Compound & Space group & Case & Functional & Result \\
\hline
TaNbO₄(100) & No. 12 & outermost layer O, subsurface Nb & DFT-r2SCAN & directionally averaged tensile surface stress -0.3 N/m \\
TiHfCuSn (Ti fraction 0.5) & No. 186 & random alloy & DFT-r2SCAN & site-averaged size of the atomic-sphere spin moment on titanium 0.43 Bohr magnetons \\